CuAu-I ordered InGaAs2 [P-4m2], niobium substitutional on gallium (Nb_Ga), net spin 1 μB at charge +1 and 2 μB at charge 0
functional: HISS
remark: such values missed their lab check
emission width at 0 K (electron capture at charge +1): 0.13 eV
emission width at 0 K (hole capture at charge 0): 0.13 eV

monoclinic HfO2 [P21/c], molybdenum substitutional on hafnium (Mo_Hf), net spin 1 μB at charge +1 and 2 μB at charge 0
functional: HISS
remark: the host also self-traps holes; such values missed their lab check
emission width at 0 K (hole capture at charge 0): 0.55 eV

zincblende SiGe [F-43m], fluorine–vacancy complex (F_i–V_Si), an ordered alloy, net spin 2 μB at charge -1 and 1 μB at charge -2
functional: r2SCAN
remark: the same atoms are lower as another defect; the spin is unsure; one charge would lose its carrier to a band; such values missed their lab check
emission width at 0 K (hole capture at charge -2): 0.10 eV

4H-SiC, platinum in an interstitial position (Pt_i), net spin 0 μB at charge +2 and 1 μB at charge +1
functional: DD-r2SCAN
remark: such values missed their lab check
emission width at 0 K (electron capture at charge +2): 0.29 eV